DFT results

DFT-r2SCAN gives lead tellurate (PbTeO4) in #60 a magnetic moment per atom of 0.00 μ_B/atom. DFT-r2SCAN gives RuMn2Ge in #119 a magnetic moment per atom of 0.01 μ_B/atom.